Simulation summary

According to LAK, Y4AlS6 (C2) (remark: doubtful: it includes the strain energy of another functional's geometry) has an energy of mixing from Al5S6 and Y5S6 in the C2/m structure of 71.74 meV/atom.